{"compound": "vanadium dioxide(B)", "space_group": "C2/m", "system": "(100) surface, d_slab = 11.5 Å", "method": "PBE", "net magnetic moment μ [μB per atom]": 0.33}